DFT-r2SCAN gives Mg_Si in 4H-silicon carbide in P6_3mc (k configuration on the Si sublattice, M(q = +1) = 3 μ_B, M(q = 0) = 2 μ_B) (remark: this method missed its lab check) an E(+/0) - E_VBM of 0.03 eV and an E_CBM - E(+/0) of 2.58 eV.

DFT-r2SCAN gives the Mg_Al–V_N center in aluminum nitride (lowest-energy configuration for each charge state) (remark: not checked against measurements) an E(+/0) - E_VBM of 0.93 eV, a linear pressure coefficient of ε(+1/0) − E_VBM of -26 meV/GPa and a pressure coefficient of E_C − ε(+1/0) of 68 meV/GPa.

G0W0 from r²SCAN + r²SCAN relaxation energies gives H_i in cuprite cuprous oxide (remark: spin-orbit coupling matters here, and is left out; the carriers probably lie mostly on the host's atoms; a doubtful quasiparticle; not converged with the cell's size; not checked against measurements) an E(0/−) - E_VBM of 1.35 eV.

r²SCAN with HSE06 band edges predicts that N_O in alpha-alumina (remark: an unsure finite-size correction; the host's gap may be too narrow; this method missed its lab check) has an E(5+/4+) - E_VBM of 1.06 eV and an E_CBM - E(5+/4+) of 7.05 eV.

r²SCAN+rVV10+SOC gives substitutional In on the Si site in freestanding MoSi2N4 monolayer (remark: a carrier spreads over the cell; such values missed their lab check) an E(0/−) - E_VBM of 0.40 eV, an E_CBM - E(0/−) of 1.50 eV and a (0/-1) charge transition level relative to the vacuum level of -5.07 eV.

DFT-r2SCAN gives the Sb_Si–F_i center in silicon (lowest-energy configuration for each charge state) (remark: the pair may not be bound; one charge would lose its carrier to a band) an E(2+/0) - E_VBM of -0.04 eV, a linear pressure coefficient of ε(+2/0) − E_VBM of -20 meV/GPa and a pressure coefficient of E_C − ε(+2/0) of 2 meV/GPa.

DD-RSH-CAM gives Co_i in molybdenite (molybdenum disulfide) in P6_3/mmc (remark: a lower state may be missing; less sure for a partly filled d or f shell; this method missed its lab check) an E(2+/+) - E_VBM of 0.65 eV and an E_CBM - E(2+/+) of 0.81 eV.

DFT-r2SCAN predicts that W on Ga's site in beta-Ga2O3 in C2/m (in its lowest form at each charge) (remark: not checked against measurements) has an E(3+/2+) - E_VBM of 1.26 eV, a linear pressure coefficient of ε(+3/+2) − E_VBM of -9 meV/GPa and a pressure coefficient of E_C − ε(+3/+2) of 54 meV/GPa.

DD-r²SCAN predicts that Si on Zr's site next to interstitial O in monoclinic ZrO2 in P21/c (in its lowest form at each charge) (remark: not checked against measurements) has an E(+/0) - E_VBM of 1.62 eV, a linear pressure coefficient of ε(+1/0) − E_VBM of 1 meV/GPa and a pressure coefficient of E_C − ε(+1/0) of 1 meV/GPa.

DFT-HSE06 gives V_O in zinc oxide (lowest-energy configuration for each charge state) (remark: not checked against measurements) an E(2+/0) - E_VBM of 1.75 eV, a linear pressure coefficient of ε(+2/0) − E_VBM of -70 meV/GPa and a pressure coefficient of E_C − ε(+2/0) of 86 meV/GPa.

DD-RSH-CAM predicts that P_Ti in tetragonal barium titanate in P4mm (remark: the perfect host is probably unstable at 0 K; this method missed its lab check) has an E(+/0) - E_VBM of 3.92 eV and an E_CBM - E(+/0) of 0.44 eV.

HISS gives Os on Si's site in alpha-quartz SiO2 in P3221 (net spin 2 μB at charge +2 and 1 μB at charge +1) (remark: the spin is unsure; this method missed its lab check) an E(2+/+) - E_VBM of 1.32 eV and an E_CBM - E(2+/+) of 7.65 eV.

DD-r²SCAN gives O on P's site in zinc-blende GaP in F-43m (in its lowest form at each charge) (remark: not checked against measurements) an E(+/0) - E_VBM of 1.33 eV, a linear pressure coefficient of ε(+1/0) − E_VBM of -14 meV/GPa and a pressure coefficient of E_C − ε(+1/0) of -4 meV/GPa. In the lab, GaP (F-43m) shows a defect level above the valence band of 1.4515 eV (for O, donor, photoneutralization threshold).

r²SCAN+rVV10 with HSE06 band edges predicts that Pb_W in tungstenite (tungsten disulfide) in P6_3/mmc (remark: spin-orbit coupling matters here, and is left out) has an E(−/2−) - E_VBM of 1.04 eV and an E_CBM - E(−/2−) of 0.54 eV.

DFT-r2SCAN predicts that O at an interstitial site in amorphous InGaZnO4 formed by cooling at 270 K/ps (at a site where it rests at charge 0 as a peroxide ion, with O bonded to Ga at 2.10 Å, In at 2.19 Å, Ga at 2.28 Å, and O bonded to In at 2.22 Å, In at 2.24 Å) (remark: a learned potential made the glass; not checked against measurements, and a related check on crystals missed; one site in one model; includes a lasting rearrangement of the glass) has an E(0/2−) - E_VBM of 0.44 eV.

r²SCAN+rVV10 gives Rh substitutional at the Mo site of freestanding single-layer 2H-MoTe2 (remark: such values missed their lab check) an E(0/−) - E_VBM of 0.94 eV, an E_CBM - E(0/−) of 0.23 eV and a (0/-1) charge transition level relative to the vacuum level of -4.13 eV.

DFT-HSE06 gives one N atom replacing one O atom in amorphous In-Ga-Zn oxide (In:Ga:Zn atomic ratio 2:1:3) (on the O site with neighbors In (2.05 Å), Zn (2.16 Å), In (2.28 Å) and In (2.29 Å) in the pristine host) (remark: a learned potential made the glass; not checked against measurements, and a related check on crystals missed; one site in one model) an E(+/−) - E_VBM of 1.62 eV.

DD-RSH-CAM gives Mg_B in h-boron nitride in P6_3/mmc (remark: this method missed its lab check) an E(+/0) - E_VBM of 1.68 eV, an E_CBM - E(+/0) of 5.05 eV, an E(0/−) - E_VBM of 2.66 eV and an E_CBM - E(0/−) of 4.07 eV.

DFT-r2SCAN gives the Mg_Si–V_N center in beta-silicon nitride (N site with 3 Si ligands, mean bond length 1.73 Å, net spin moment 0 μB when the charge is +1 and 1 μB when it is 0) (remark: one charge is never the lowest (negative U); this method missed its lab check) an E(+/0) - E_VBM of 0.90 eV and an E_CBM - E(+/0) of 4.09 eV.

DFT-HSE06 predicts that a vacancy of La next to a vacancy of O in rhombohedral LaAlO3 in R-3c (in its lowest form at each charge) (remark: one charge is only metastable; not checked against measurements) has an E(0/−) - E_VBM of 0.52 eV.

r²SCAN with HSE06 band edges gives Cu_Hf in baddeleyite-type hafnium oxide (remark: less sure for a partly filled d or f shell; the host's gap may be too narrow; this method missed its lab check) an E(2−/3−) - E_VBM of 4.06 eV and an E_CBM - E(2−/3−) of 1.62 eV.

DD-RSH-CAM predicts that O on Ge's site in diamond-cubic Ge in Fd-3m (remark: an unsure finite-size correction; spin-orbit coupling matters here, and is left out; a less sure level; this method missed its lab check) has an E(0/−) - E_VBM of 0.18 eV and an E_CBM - E(0/−) of 0.54 eV. In experiments on Ge (Fd-3m), the defect level above the valence band is 0.3 eV (for O, acceptor (0/-), substitutional).

DD-RSH-CAM predicts that Li_In in c-indium oxide (at the 24d position, 6 × O at ⟨d⟩ = 2.19 Å) (remark: a charge may not be stable; the host's gap may be too wide) has an E(0/−) - E_VBM of 2.48 eV, an E_CBM - E(0/−) of 1.20 eV, an E(−/2−) - E_VBM of 2.60 eV and an E_CBM - E(−/2−) of 1.08 eV.

DD-r²SCAN gives Sb_Si in sinoite (disilicon dinitride oxide) (lowest-energy configuration for each charge state) (remark: not checked against measurements) an E(+/0) - E_VBM of 4.11 eV, a linear pressure coefficient of ε(+1/0) − E_VBM of 25 meV/GPa and a pressure coefficient of E_C − ε(+1/0) of 38 meV/GPa.